MgSb2Te4 in R-3m; derived from AMSET without the carriers' screening of phonons (r2SCAN's bands fitted to HSE06's, with spin-orbit coupling), and from the phonons' Boltzmann equation (r2SCAN+rVV10); maximum n-type thermoelectric figure of merit at room temperature using the computed κL: 0.07
ordered TlSe0.5S0.5 in P4/mbm, temperature: 300; derived from AMSET without the carriers' screening of phonons (r2SCAN's bands fitted to HSE06's, with spin-orbit coupling), and from the phonons' Boltzmann equation (r2SCAN+rVV10); maximum n-type thermoelectric figure of merit at room temperature using the computed κL: 0.31
Mg2ZnSbAs in P3m1, temperature: 300; derived from AMSET without the carriers' screening of phonons (r2SCAN's bands fitted to HSE06's, with spin-orbit coupling), and from the phonons' Boltzmann equation (r2SCAN); maximum n-type thermoelectric figure of merit at room temperature using the computed κL: 0.36
Cd2Sn2SbP3 in C2; derived from AMSET without the carriers' screening of phonons (r2SCAN's bands fitted to HSE06's, with spin-orbit coupling), and from the phonons' Boltzmann equation (r2SCAN+rVV10); maximum n-type thermoelectric figure of merit at room temperature using the computed κL: 0.03
LiCuCl4 in P21/c; derived from AMSET without the carriers' screening of phonons (r2SCAN's bands fitted to HSE06's, with spin-orbit coupling), and from the phonons' Boltzmann equation (r2SCAN+U+rVV10); maximum n-type thermoelectric figure of merit at room temperature using the computed κL: 0.05
CsCu2NbTe4 in C2, temperature: 300, bands: hse06, carriers: electrons, doping: 19; derived from AMSET without the carriers' screening of phonons (r2SCAN's bands fitted to HSE06's, with spin-orbit coupling), and from the phonons' Boltzmann equation (r2SCAN+rVV10); maximum n-type thermoelectric figure of merit at room temperature using the computed κL: 0.20
ordered InSe0.75S0.25 in P6_3mc; derived from AMSET without the carriers' screening of phonons (r2SCAN's bands fitted to HSE06's, with spin-orbit coupling), and from the phonons' Boltzmann equation (r2SCAN+rVV10); maximum n-type thermoelectric figure of merit at room temperature using the computed κL: 0.01
ZnAs in Pbca, temperature: 300; derived from AMSET without the carriers' screening of phonons (r2SCAN's bands fitted to HSE06's, with spin-orbit coupling), and from the phonons' Boltzmann equation (r2SCAN); maximum n-type thermoelectric figure of merit at room temperature using the computed κL: 0.29